First-principles data

As₂Se₃ glass, reaction As-As + H2O → As-OH + H-As of one molecule with one As-As bond, at one 2.52 Å bond picked for a low transition state, with the attacked As bonded to 2 Se and 1 As, and the leaving As to 2 Se and 1 As at angles of 86° and 96° to the bond, at the transition state / r2SCAN+rVV10 (remark: a learned potential made the glass; other bonds change too; the highest of 2 saddles) / q_Bader(attacked As) 0.84 e / Bader charge q(As) of the leaving atom 0.16 e / Bader charge of the oxygen from the molecule -1.15 e / QTAIM charge of the transferred H atom 0.35 e